Simulation summary

Task: estimate the DD-r2SCAN result for a complex of a Ti dopant on a Si site and a vacancy on the Si sublattice in 4H-SiC (on the hexagonal site of Si and the quasi-cubic site of Si, net spin 2 μB at charge -2 and 1 μB at charge -3) (remark: such values missed their lab check).
Answer: FWHM at 0 K of the luminescence from hole capture by a centre of charge -3 0.38 eV

Q: What does r2SCAN meta-GGA give for a complex of a Si dopant on an Al site and a vacancy on the N sublattice in aluminum nitride AlN (net spin 1 μB at charge -1 and 0 μB at charge -2, in a metastable form at charge -2) (remark: one charge is never the lowest (negative U); a lower electronic state was found; such values missed their lab check)?
A: The FWHM at 0 K of the luminescence from hole capture by a centre of charge -2 is 0.53 eV.

Q: What does HSE06 hybrid DFT give for a complex of a N dopant on an O site and a N dopant on an O site in monoclinic HfO2 (P21/c, monoclinic) (on the O site with 3 Hf neighbours at a mean 2.08 Å and the O site with 3 Hf neighbours at a mean 2.08 Å, net spin 1 μB at charge +1 and 0 μB at charge 0) (remark: it has rearranged away from the named sites; one charge is never the lowest (negative U); such values missed their lab check)?
A: The PL FWHM (0 K, electron capture, initial charge +1) is 0.43 eV.

Task: estimate the r2SCAN meta-GGA result for a complex of a substitutional As atom and Ni in an interstitial position in Si (net spin 0 μB at charge +1 and 1 μB at charge 0) (remark: the pair isn't bound at some charges; depends on the cell's size; such values missed their lab check).
Answer: FWHM at 0 K of the luminescence from hole capture by a centre of charge 0 0.03 eV